Simulation summary

Formula & Space group & Case & experimental value & Method & Remark & Work function [eV] \\
\hline
monoclinic As4P3I3 & Cm & nanosheet, 4-layer & - & r²SCAN+rVV10 & doubtful: the k-mesh, or the interpolation on it, may be too coarse & 5.37 \\
orthorhombic TaVS5 & Pmm2 & nanosheet, 2-layer & - & optB88-vdW & doubtful & 5.82 \\
hexagonal TaN & P-62m & (10-10) slab, thickness t = 16.5 Å & TaN (phase not stated): work function = 4.3 eV (film, approximate, gate metal) & GGA-PBEsol & - & 4.45 \\
1T-TiSe2 & - & nanosheet, 2-layer & - & rSCAN & - & 5.53 \\
orthorhombic TaWMo & Amm2 & (010) slab, thickness t = 9.0 Å & - & vdW-DF-cx & - & 4.80 \\
cubic Ni & Fm-3m & (001) slab, thickness t = 10.5 Å & work function = 5.22 eV ((001) face) & GGA-PBE & - & 4.91 \\
MgIn2N2 & R-3m & (11-20) surface, 10.0 Å film & - & GGA-PBE & doubtful & 4.15 \\
rhombohedral ordered In0.5Ga0.5Te & R-3m & (11-20) slab, thickness t = 8.5 Å & - & r²SCAN & - & 4.68 \\
tetragonal BeTa2 & I4/mcm & (101) slab, thickness t = 9.4 Å & - & GGA-PBEsol & - & 4.15 \\
Fe & - & (001)-oriented slab, thickness ≈ 7 Å, Ti substituted for the outermost Fe & - & RPBE & doubtful & 4.09 \\
WGeSi & Cmcm & (100) surface, 9.3 Å film & - & GGA-PBE & - & 4.40 \\
WRuN & P4/nmm & (100) surface, 5.7 Å film & - & r²SCAN & doubtful: the cells may differ in a second way, such as a distortion that only some of them made, so their differences needn't come from the stated change & 5.01 \\
C11b FeAl2 & - & (100) slab, thickness t = 4.5 Å & - & GGA-PBE & doubtful & 4.20 \\
hexagonal TaWN2 & P-6m2 & (11-20) slab, thickness t = 8.7 Å & - & rev-vdW-DF2 & - & 4.78 \\
MnNi2 & - & (110) film, about 8 Å thick & - & WC & - & 4.17 \\
CrMoCN & P-6m2 & (11-20) surface, 6.9 Å film & - & GGA-PBEsol & doubtful & 4.17 \\
hexagonal LaCu2 & P6/mmm & (10-11) slab, thickness t = 13.2 Å & - & GGA-PBEsol & - & 3.24 \\
hexagonal Nb3Te4 & P63/m & (0001) slab, thickness t = 7.2 Å & - & r²SCAN+rVV10 & - & 4.44 \\
TiSi & Cmmm & (100) surface, 5.4 Å film & - & LDA & - & 3.84 \\
orthorhombic ordered Zr0.5Ti0.5C & Pmmn & (010) slab, thickness t = 7.2 Å & - & GGA-PBEsol & - & 3.95 \\
face-centered cubic Pt & - & (110) slab, thickness t = 8.4 Å & work function = 5.5 eV (single crystal, (110) face) & r²SCAN & - & 5.45 \\
hexagonal HfTaN2 & P-6m2 & (11-20) slab, thickness t = 4.5 Å & - & r²SCAN & - & 4.14 \\
trigonal Ti2NCl & P-3m1 & (10-10) slab, thickness t = 5.3 Å & - & GGA-PBEsol & - & 3.38 \\
MnP-type WP & - & (100) slab, thickness t = 11.4 Å & - & GGA-PBEsol & - & 5.00 \\